Simulation summary

1. LaCuAs2 [P4/nmm], (102) surface: r²SCAN adsorption energy of intact NH₃ (r²SCAN) -0.87 eV
2. PrFe₂Si₂ [I4/mmm], (001) surface: r²SCAN adsorption energy of intact NH₃ (r²SCAN) -0.72 eV